| Formula | Space group | System | Functional | Remark | Theoretical smallest direct gap [eV] | observed |
|---|---|---|---|---|---|---|
| ZrNbO4 | I41md | (110) surface, 9.6 Å film | LDA | - | 0.287 | - |
| HfSn2S6 | P-31m, no. 162 | - | rVV10 | - | 0.451 | - |
| Sr2NbN3 | C2/c, no. 15 | (0 0 1) surface plane, film thickness 12.5 Å | sX-LDA | - | 2.400 | - |
| cubic ZnO2 | - | (0 0 1) surface plane, film thickness 4.9 Å | PBEsol | - | 2.269 | - |
| Na4SnSe4 | P-42_1c, no. 114 | (0 0 1) surface plane, film thickness 3.6 Å | HSE06 | - | 2.809 | - |
| KMg2Cd2As3 | R-3m, no. 166 | (11-20) surface plane, film thickness 4.4 Å | HSE06 | - | 1.935 | - |
| MgBiS2Br | C2/m, no. 12 | (1 0 0) surface plane, film thickness 6.3 Å | HISS | - | 2.432 | - |
| RaAg2SiSe4 | I222 | - | HSE06 | - | 1.917 | - |
| AlBAs2 | R3m | (11-20) surface, 9.2 Å film | PBEsol | - | 0.763 | - |
| ordered ZnSe0.5Te0.5 | Cm, no. 8 | (0 1 0) surface plane, film thickness 8.3 Å | HSE06 | - | 2.739 | bulk ZnSe0.5Te0.5 (alloy, F-43m): band gap 2.12 eV |
| Ag2SnSe3 | Cmc21 | (010) surface, 3.7 Å film | HSE06 | - | 1.838 | - |
| Na2TiTeO6 | R-3, no. 148 | (11-20) surface plane, film thickness 10.8 Å | r2SCAN+D3(BJ)-ATM | - | 2.534 | - |
| MgZnSe2 | Pmn21 | - | HLE17 | - | 2.811 | - |
| GaAlBi2 | I-42d | (110) surface, 4.5 Å film | LDA | - | 1.181 | - |
| La2Se3 | P2_1/m, no. 11 | (1 1 0) surface plane, film thickness 11.3 Å | r2SCAN | - | 1.682 | bulk La2Se3 (I-43d): band gap 2.3 eV |
| Ge4Se3Te | P21/m | - | LDA | doubtful: it relaxed to a cell whose proportions differ from the given one's by over 8% | 0.243 | - |
| GeRhTe3 | R-3, no. 148 | 2D sheet, 3L | HSE06+D3 | - | 1.316 | - |
| Ba2Zn2PAsO | Cm | (010) surface, 4.0 Å film | PBEsol | - | 0.717 | - |
| Mg2PbS3 | - | (11-20) film, about 8 Å thick (on the ordered crystal's own axes), with Zn for the outermost Pb | HSE03 | - | 1.901 | - |
| HCdOF | - | (010)-oriented film, thickness ≈ 11 Å, indices referred to the ordered cell, Cl substituted for the outermost F | N12-SX | - | 3.592 | - |
| Sb2S3 | P2_1/c, no. 14 | 2D sheet, 4L | HSE06+D3 | - | 2.675 | bulk Sb2S3 (Pnma): smallest direct gap 1.72 eV (single crystal, optical absorption) |
| MgS | P4_2/mnm, no. 136 | - | HSE06 | - | 4.514 | - |
| BaMgAsF | P4/nmm, no. 129 | - | HSE06 | - | 2.195 | - |
| ordered MgS0.5Te0.5 | I-42d, no. 122 | (1 1 0) surface plane, film thickness 4.3 Å | HISS | - | 4.438 | - |